{"compound": "InTe", "space_group": "Fm-3m", "system": "Sr substituting for In, 1 in 16", "method": "PBEsol", "a-axis lattice constant [Å]": 6.193, "mean dopant–neighbour distance over the 6 closest atoms [Å]": 3.177, "per-atom volume change ΔV/V_0 [%]": 1.774}
{"compound": "TiV3", "space_group": "Fm-3m", "system": "magnesium-for-titanium substitution, 1 of 8 replaced", "method": "OFR2", "remark": "doubtful: it includes the strain energy of another functional's geometry", "energy of substitution [eV]": 1.07}
{"compound": "RhSn2", "system": "(101) film, about 11 Å thick, with Ga for the outermost Sn", "method": "r²SCAN", "calculated band gap [eV]": 0.00}
{"compound": "NbSi", "space_group": "P213", "system": "(001) surface, 10.0 Å film", "method": "TM", "density of states N(E) averaged over approximately E_F ± 0.2 eV [states/eV per atom]": 0.560}
{"compound": "ScAgGe", "space_group": "P-6m2", "system": "(11-20) facet, thickness t = 10.8 Å", "method": "HSE06", "calculated band gap [eV]": 0.00}
{"compound": "Ta2VCr", "space_group": "P4/mmm", "method": "MACE-MPA-0 (machine-learned potential)", "arithmetic mean of the Voigt and Reuss shear moduli [GPa]": 70.35, "E_VRH [GPa]": 189.7, "stiffness matrix element C11 [GPa]": 366.7, "stiffness matrix element C12 [GPa]": 137.2, "stiffness matrix element C13 [GPa]": 134.9, "stiffness matrix element C33 [GPa]": 331.8}
{"compound": "BaVRuO6", "space_group": "P312", "method": "r²SCAN", "remark": "not the ground state", "cell volume per atom [A^3/atom]": 14.4}
{"compound": "Pd3Se", "space_group": "Cmcm", "system": "(110) facet, thickness t = 13.6 Å", "method": "r2SCAN-L", "electron work function [eV]": 4.77}